{"compound": "Al0.25Y0.75B2", "space_group": "P6/mmm", "system": "random alloy", "method": "r²SCAN", "avg. NN spacing (Al–B) [Å]": 2.75, "avg. NN spacing (Y–B) [Å]": 2.69}